Computed values

ωB97M-V//r2SCAN+rVV10 gives the reaction O-AlEt2* + H2O → O-AlEt(OH)* + C2H6 (co-reactant's ligand exchange; following O-H* + AlEt3 → O-AlEt2* + C2H6; the grafted Al is bonded to one O and one OH of the surface) on hydroxylated hexagonal La2O3(0001) surface with 10.0 OH/nm² (1.20 nm² simulation cell) (remark: r2SCAN+rVV10 missed its lab check on barriers; a higher saddle may lie on the way; the barrier may be largely the molecule's release from another site; the saddle covers only a later part of the step) an Ea (relative to the adsorbed state) of 1.14 eV and a transition-state energy relative to the separated reactants of 0.40 eV.
r2SCAN+rVV10 on rescaled r2SCAN geometries predicts that Cl trapped at a vacancy of Ta in TaN [P-6m2] (Cl next to 6 N and 7 Ta, including the vacancy's formation, Cl taken from Cl2 gas, removed Ta referred to the pure element) (remark: not checked against measurements) has a dissolution energy neglecting zero-point vibrations of 7.00 eV and a zero-point-corrected dissolution energy (zero-point term from r²SCAN) of 7.04 eV.
HSE06 (relaxed in HSE06) gives interstitial H in non-crystalline Ga-Zn oxide of metal ratio Ga:Zn = 2:1 (remark: a learned potential made the glass; the activation energy is too high, to judge by measurements) a std. dev. over samples of the long-range hopping barrier from the deepest site, charge +1 of 0.16 eV.
DFT-HSE06 gives the aluminum–aluminum complex (Al_Hf–Al_Hf) in ordered Hf0.5Zr0.5O2 [Pc] (polar orthorhombic phase, Hf and Zr in alternate (001) planes, charge -1, spin 1/2, about C1 symmetry, nucleus: Zr with 7 O at 2.03 to 2.33 Å, 2.22 Å from the atom with the most spin) (remark: this charge is never the stable one; the isotropic part is numerically unsure by about 3 MHz; the isotropic part lacks core polarization) an isotropic hyperfine parameter a for zirconium-91 of 5.85 MHz.
r2SCAN on r2SCAN+rVV10 geometries gives a surface O atom (bonded to H and Si, and to Ta of the adsorbate; donating an H bond to O; level with the adsorbate-free surface's top heavy atom) beside intact adsorbed Ta(OMe)5 on OH-terminated α-cristobalite SiO2(101) bearing 4.9 single Si–OH groups per square nanometer (surface coverage 0.61 nm⁻²) a ground-state QTAIM charge of O of -1.51 e and a Bader charge on O in the core-hole state, including the charge of the hole of -1.04 e.
ωB97X-D3(BJ) predicts that the transition state of the gas-phase ligand exchange Cu(P(CH3)3)(acac) + Al(CH3)3 → Cu(P(CH3)3)(CH3) + Al(acac)(CH3)2 (singlet path; acac: acetylacetonate) has a Cu···O separation in the bond undergoing cleavage of 2.86 Å, a Mayer bond index of the breaking Cu···O bond of 0.00, an Al···C separation in the bond undergoing cleavage of 2.37 Å, a Mayer bond index of the breaking Al···C bond of 0.39, a length of the developing copper–carbon bond of 1.95 Å and a MBO(Cu···C) for the bond being formed of 0.90.
r2SCAN molecular dynamics predicts that the recoil ejection of F from the surface of initially bare W(110), then modified (added F: 14.2 per nm²) (kick along the outward normal to the F atom, which has 2 F-W bonds to the surface and is outermost, 0.85 nm² cell at 0 K, one trajectory after a recoil of 5.66 eV) has an outward normal displacement of F at t = 7.38 fs of 0.54 Å, an outward normal displacement of F at t = 16.2 fs of 1.06 Å, an outward normal displacement of F at t = 25.38 fs of 1.50 Å, an outward normal displacement of F at t = 39.2 fs of 2.03 Å and an outward normal displacement of F at t = 55.61 fs of 2.57 Å.
DFT-HSE06 predicts that Si3≡C• + CH3 near the polar-face SiO2/4H-SiC interface (distance from interface 2 0.9 Å, within 4H-SiC, (000-1) C-face in contact with SiO2) (remark: one site in one model; the site was built around H, so may be tight; a lower structure may be missing; its depth differs with its charge; not checked against measurements) has a passivation reaction energy (negative if exothermic) exchanging atoms with graphite and H2 molecules (Fermi level at mid-gap of 4H-SiC) of -1.24 eV and a ΔE_pass for CH4 → 1/2 H2 passivation (exothermic < 0), EF at midgap of 4H-SiC of 0.14 eV.